compound	case	theory	remark	result
reaction Ru(EtCp)(dmpd)* → Ru(cyclo[C(CHCH3)CHCHCHCH])(dmpd)* + H* on Ru(0001) precovered with 0.6 (EtCp) per nm²	1.59 nm² cell, dmpd: 2,4-dimethylpentadienyl	harmonic transition-state theory on RPBE//rev-vdW-DF2	may be too fast, as any rise to the separated fragments isn't counted; the reactant is unbound in this method, so this means little	lg(k_fwd/s⁻¹) at 200 °C 4.7; lg(k_fwd/s⁻¹) at 300 °C 6.2; lg(k_fwd/s⁻¹) at 400 °C 7.3
decomposition of surface-bound CH2C(C)CH to surface-bound CHC(C)CH and hydrogen adatom on Mo(111)	-	harmonic transition-state theory on rev-vdW-DF2	this method missed its lab check on barriers	lg(k_fwd/s⁻¹) at 200 °C 5.9; lg(k_fwd/s⁻¹) at 300 °C 7.2; lg(k_fwd/s⁻¹) at 400 °C 8.0; log₁₀(k_−1/s⁻¹), reverse step, per site with θ = 1 for each reacting adsorbate, T = 300 °C 4.5